Computed values

Task: estimate the HISS result for monoclinic TaPt2S3TeSe2 (Cm) (remark: doubtful: it includes the strain energy of another functional's geometry).
Answer: energy relative to the composition-weighted average of TaPt2S3Se3 and TaPt2S3Te3 in their Cm forms -37.29 meV/atom